1. 3C-CSi in F-43m, cubic, Bi-for-C substitution, under the most favourable growth conditions for the dopant, Δμ_Bi = 0 eV and Δμ_C = -0.59 eV relative to the elemental phases: r2SCAN with HSE06 band edges (remark: not converged with the cell's size; the defect may not keep this charge in a larger cell; an unsure finite-size correction; not checked against measurements) formation energy in the +4 charge state with the Fermi level at the valence band maximum 6.96 eV, formation energy in the +3 charge state with the Fermi level at the valence band maximum 6.44 eV
2. LiNbO<sub>3</sub> in R3c, rhombohedral, LiNbO<sub>3</sub>-type phase, under pure shear stress on (0001) along [2-1-10]: DFT (r2SCAN) bond distance r_Nb–O (bond with the largest elongation, shear strain 14%) 2.511 Å, bond distance r_Nb–O (bond with the largest elongation, shear strain 14.8%) 2.547 Å, bond distance r_Nb–O (bond with the largest elongation, shear strain 15.8%) 2.583 Å, bond distance r_Nb–O (bond with the largest elongation, shear strain 17.5%) 2.662 Å
3. reaction COOH* → CO* + OH* on Mo/Si-terminated tetragonal MoSi2(110): harmonic transition-state theory on optB88-vdW//rev-vdW-DF2 (remark: the same calculation in rev-vdW-DF2 missed its lab check on barriers) log10 k<sub>fwd</sub> (s⁻¹) at 200 °C 8.1, log10 k<sub>fwd</sub> (s⁻¹) at 300 °C 9.1, log10 k<sub>fwd</sub> (s⁻¹) at 400 °C 9.8, log10 of the site-normalized backward rate constant in s⁻¹ at unit coverages, 300 °C -3.7
4. surface reaction HI(ads) → H(ads) + I(ads) on Si-terminated NbSi<sub>2</sub>(10-12): RPBE//rev-vdW-DF2 (remark: the surface itself rearranges) activation barrier relative to the adsorbed reactant 0.17 eV, transition-state level on the energy profile, with the gas-phase reactant as zero 0.26 eV